Simulation summary

DFT-PBEsol gives a neutral Cu-on-Sb antisite in Cs4RbCuSb2 (space group R-3m) (32-atom cell, from the pure elements) a formation energy E_f of 3.65 eV. PET-OMat-S+D3(BJ) (machine-learned potential) gives the point defect V_Ga[0] (next to 1 Ga, 2 S and 1 Se) in In2Ga2SSe3 (space group Pm) (32-atom cell, chemical potentials of the pure elements) a formation energy E_f of 2.44 eV.